First-principles data

r²SCAN predicts that the (11-20) surface plane of PbCdSnS₃ (lead cadmium tin sulfide) (P3m1) (slab thickness = 6.0 Å) has an electron affinity of 4.19 eV.